DFT results

* the sublimation 1/2 Au2(C10H17N2)2(s) → AuC10H17N2(g) (C10H17N2 has SMILES CC1(C)CC2CC(C)(C)[N-]C2=N1), molecular crystal, space group Pbca, 4 formula units per primitive cell: r2SCAN-D4//rev-vdW-DF2 (remark: the same calculation in rev-vdW-DF2 missed its lab check on differences between like compounds) enthalpy of sublimation at 298 K 349.4 kJ/mol
* solid Au(CNtBu)(CF3) (CF3 has SMILES F[C-](F)F), P21/c molecular crystal, primitive cell of 8 formula units, disorder represented by an ordered model: PBE0-D4//rev-vdW-DF2 (remark: the same calculation in rev-vdW-DF2 missed its lab check on differences between like compounds) enthalpy of sublimation at 298 K 98.2 kJ/mol
* solid Bi(iPr)3, molecular crystal, space group Pc, 2 formula units per primitive cell: r2SCAN-D4//rev-vdW-DF2 (remark: the same calculation in rev-vdW-DF2 missed its lab check on differences between like compounds) enthalpy of sublimation at 298 K 72.1 kJ/mol
* solid Ba(C11H21N2)2 (C11H21N2 has SMILES CC(=CC(C)=NC(C)C)[N-]C(C)C), molecular crystal, space group C2/c, 2 formula units per primitive cell, hypothetical packing copied from the Sr analogue: PBE0-D4//rev-vdW-DF2 (remark: the same calculation in rev-vdW-DF2 missed its lab check on differences between like compounds) enthalpy of sublimation at 298 K 122.0 kJ/mol
* sublimation 1/2 Ga2(C3H7S)6(s) → GaC9H21S3(g) (C3H7S has SMILES CC(C)[S-]), molecular crystal, space group P-1, Z = 1 per primitive cell, hypothetical packing taken from the Al analogue, ordered model of a disordered crystal: rev-vdW-DF2 (remark: this method missed its lab check on differences between like compounds; this functional's sublimation energies depend on the pseudopotentials) enthalpy of sublimation at 298 K 139.9 kJ/mol
* solid Mo(C5H5)(allyl)(CO)2, molecular crystal (hypothetical), prototype: Cr analogue, space group: P21/c, f.u. per primitive cell: 8, disorder: approximated by an ordered model: rev-vdW-DF2 (remark: this method missed its lab check on differences between like compounds; this functional's sublimation energies depend on the pseudopotentials) enthalpy of sublimation at 298 K 89.6 kJ/mol